DFT results

## Mn diffusion along the coincidence interface of Cu(111) with N-terminated TiN(111), matched at 4:3 surface cells, rotated by 30°, TiN strained by -2.4% and -2.4%
RPBE results
remark: the same calculation in r2SCAN missed its lab check; an idealized interface
Em(Mn_Cu–V_Cu) along [-101]: 0.80 eV
Em(Mn_Cu–V_Cu) along [1-21]: 0.80 eV

## Mn diffusion along the Σ3 (111)[1-10] symmetric tilt grain boundary in fcc Cu
RPBE results
remark: the same calculation in r2SCAN missed its lab check
Em(Mn_Cu–V_Cu) along [1-10]: 0.62 eV
Em(Mn_Cu–V_Cu) along [11-2]: 0.62 eV